When Fe on Ga's site next to Zn on Ga's site in wurtzite GaN (P63mc) (charge -1, spin 5/2, about Cs symmetry, nucleus: Ga with 4 N at 1.91 to 1.96 Å, 3.16 Å from the atom with the most spin, mean of 2 alike) is calculated with HSE06 (remark: the isotropic part lacks core polarization), the A_iso(⁶⁹Ga) is 8.67 MHz and the axial hyperfine coupling constant b of ⁶⁹Ga (with A∥ = a + 2b) is 1.32 MHz.